Computed values

| Crystal | Case | Functional | Remark | Quadrupole coupling C_Q of ¹⁷O [MHz] |
|---|---|---|---|---|
| InGaZnO$_{4}$ (amorphous, quench rate = 3 K/ps) | O atom (bonded to 2 In, 1 Ga and 1 Zn; to 2 In and 1 Ga without the defect; 2.52 Å from the defect) at interstitial H (charge -1; as a hydroxyl; nearest metals Zn at 2.5 Å, Ga at 2.7 Å, Ga at 2.8 Å, Zn at 2.8 Å and In at 2.9 Å) | HSE06 on r²SCAN geometries | such values missed their lab check; a learned potential made the glass; metals trap two of the electrons, and in HSE06 such forms are almost never as stable as charge +1 | 2.59 |